Calculated properties

| Crystal | Space group | System | Functional | Remark | Result |
|---|---|---|---|---|---|
| Ga4InAsP4 | I-4, no. 82 | - | PET-OMat-S+D3(BJ) (machine-learned potential) | - | enthalpy of formation -0.33 eV per atom |
| Ag2Au (0001) | P-3m1, no. 164 | 21.7 Å thick layer | r2SCAN | doubtful: it includes the strain energy of another functional's geometry | surface energy σ 1.00 J m⁻² |